Calculated properties

Q: What does PBEsol+U+V (U and V by linear response) give for chromium ferrite in Imma (element: Fe)?
A: The highest PBEsol+U+V on-site magnetic moment is 3.68 Bohr magnetons.

Task: estimate the PBEsol+U+V (U and V by linear response) result for VFeO3 in R-3 (element: V).
Answer: highest PBEsol+U+V on-site magnetic moment 3.86 Bohr magnetons